1. Ba₄NaO₁₂Sb₃ (Im-3m), self-trapped electron polaron: DFT-r2SCAN (remark: no self-trapped carrier was found) trapping energy E_trap 0.00 eV
2. β-CaO₃Si (P-1), self-trapped hole (STH): DFT-r2SCAN trapping energy E_trap 1.13 eV, height of the level above the top of the valence band 2.54 eV, distortion energy E_dist 1.41 eV, hopping activation energy E_a 0.47 eV
3. Ba₂O₆PtZr (Fm-3m), self-trapped electron polaron: DFT-r2SCAN trapping energy E_trap 0.40 eV, level depth from the CBM (E_CBM − E) 1.38 eV, distortion energy E_dist 0.98 eV
4. Ga₂SSi (I-42d), self-trapped electron polaron: DFT-r2SCAN (remark: no self-trapped carrier was found) trapping energy E_trap 0.00 eV
5. corundum-type Mg₄Nb₂O₉, self-trapped electron polaron: DFT-r2SCAN trapping energy E_trap 0.58 eV, level depth from the CBM (E_CBM − E) 1.71 eV, distortion energy E_dist 1.13 eV
6. CdCu₂S₂Se₂Sn (Fmm2), self-trapped hole (STH): DFT-r2SCAN (remark: no self-trapped carrier was found) trapping energy E_trap 0.00 eV
7. stannite CdCu₂SiTe₄ (I-42m), self-trapped hole (STH): r2SCAN+rVV10 (remark: no self-trapped carrier was found) trapping energy E_trap 0.00 eV
8. orthorhombic Bi₂O₅Si (Cmc2₁), self-trapped hole (STH): DFT-r2SCAN trapping energy E_trap 0.32 eV, height of the level above the top of the valence band 1.16 eV, distortion energy E_dist 0.84 eV
9. KMgO₉P₃ (P-6c2), self-trapped hole (STH): DFT-r2SCAN trapping energy E_trap 0.82 eV, height of the level above the top of the valence band 2.20 eV, distortion energy E_dist 1.38 eV
10. AlGaTe₃ (Cc), self-trapped electron polaron: r2SCAN+rVV10 (remark: no self-trapped carrier was found) trapping energy E_trap 0.00 eV
11. Cu2ZnSiSe4 (Pmn21), self-trapped hole: DFT-r2SCAN (remark: no self-trapped carrier was found) trapping energy E_trap 0.00 eV
12. BiCa₂O₆V (Cmc2₁), self-trapped hole (STH): DFT-r2SCAN trapping energy E_trap 0.37 eV, height of the level above the top of the valence band 0.96 eV, distortion energy E_dist 0.59 eV